Calculated properties

With r2SCAN+DMFT at 600 K with a fixed double counting, we obtain for Dy2Fe14Al3 (R3m) (double counting: fixed, bands: r2scan, kelvin: 600, wavelength: 5000) (remark: 4f levels left out) a band gap in the paramagnetic state (DMFT optics) of 0.0 eV, a 5000 nm optical reflectivity within DMFT of 82 %, a DMFT absorption coefficient at 5000 nm of 25.9 per μm, a ratio of DMFT to DFT optical spectral weight up to 0.5 eV of 93 %, a flat-surface solar absorptivity calculated by DMFT of 34.9 % and a T_vis of a 10 nm metal film from DMFT of 21 %.
With r²SCAN, we obtain for FeCoB (Fmmm) a ratio of the second-largest to the largest principal plasma energy of 1, a solar-weighted absorptance of a planar surface of 40 %, a visible light transmittance of a film 10 nm thick of 23 %, a plasmonic figure of merit −ε′/ε″ at 633 nm of 0.11, a power reflection coefficient at 633 nm of 56 % and an absolute reflectance anisotropy between polarizations at 633 nm of 12 points.